Simulation summary

| Compound | Functional | Remark | Result |
|---|---|---|---|
| Ga/GaP(110) Schottky contact | r²SCAN with HSE06 band edges | this method failed a lab check: a barrier's change between two contacts on one III–V crystal; this method failed a lab check: a barrier's change between two nitrides or other such compounds on Si or Ge | Φ_Bn 1.44 eV; Φ_Bp 0.80 eV |
| V3Rh/AlGaAs2(110) Schottky contact | r²SCAN with HSE06 band edges | this method failed its lab check | Φ_Bn 0.82 eV; Φ_Bp 0.92 eV |
| PdCu3 on GaP(110) | r²SCAN with HSE06 band edges | this method failed its lab check | Φ_Bn 1.22 eV; Φ_Bp 1.01 eV |
| TiSi(210) [Pnma] on a Mg2SiO4(010) [Pnma] substrate | r²SCAN+rVV10 with HSE06 band edges | this method failed a lab check: a barrier's change between two metals on one substrate | Φ_Bn 2.41 eV; Φ_Bp 4.37 eV |
| GaAs/amorphous Ta2O5 interface | r²SCAN with hybrid band edges | a learned potential made the glass; this method failed its lab check | CBM of Ta2O5 relative to GaAs 1.08 eV; VBM of GaAs relative to Ta2O5 3.368 eV |
| Sn(100) on Al2O3(11−20) (corundum structure) | r²SCAN+rVV10 with HSE06 band edges | - | Φ_Bn 2.98 eV |
| ScCu2Ga/BAs(110) Schottky contact | r²SCAN with HSE06 band edges | this method failed its lab check | Φ_Bn 1.54 eV; Φ_Bp 0.22 eV |
| NbPt2/diamond(111) Schottky contact | r²SCAN with HSE06 band edges | this method failed its lab check | Φ_Bn 4.26 eV; Φ_Bp 1.04 eV |
| Na(110) [Im-3m] on a HfZrO4(001) [P2_1] [ferroelectric hafnia (100)] substrate | r²SCAN+rVV10 with HSE06 band edges | this method failed a lab check: a barrier's change between two metals on one substrate | Φ_Bn 1.03 eV; Φ_Bp 4.69 eV |
| ErBi/AlN(000-1) Schottky contact | r²SCAN with HSE06 band edges | this method failed its lab check; 4f levels left out | Φ_Bn 2.89 eV; Φ_Bp 2.72 eV |
| Pb(001) on NaTaO3(120) (orthorhombic perovskite structure) | r²SCAN+rVV10 with HSE06 band edges | - | Φ_Bn -0.03 eV |
| HfB2(10-11) [P6/mmm] on a ZnCO3(10-14) [R-3c] substrate | r²SCAN+rVV10 with HSE06 band edges | this method failed a lab check: a barrier's change between two metals on one substrate | Φ_Bn 2.19 eV; Φ_Bp 3.65 eV |
| Sr5Ge3/β-Ga2O3(100) Schottky contact | r²SCAN with HSE06 band edges | this method failed its lab check | Φ_Bn -0.07 eV; Φ_Bp 4.25 eV |
| ReSi/Si(111) Schottky contact, with segregated Ge | r²SCAN with HSE06 band edges | this method failed its lab check | Φ_Bn 0.36 eV; Φ_Bp 0.76 eV |
| amorphous Si0.6Hf0.4O1.71N0.19 on 4H-SiC | r²SCAN with hybrid band edges | a learned potential made the glass; this method failed a lab check: barrier for electrons | CBM of Si0.6Hf0.4O1.71N0.19 relative to 4H-SiC 1.61 eV |
| SrHg(110) [Pm-3m] on a Si3N4(10-10) [P31c] substrate | r²SCAN+rVV10 with HSE06 band edges | this method failed a lab check: a barrier's change between two metals on one substrate | Φ_Bn 3.12 eV; Φ_Bp 3.02 eV |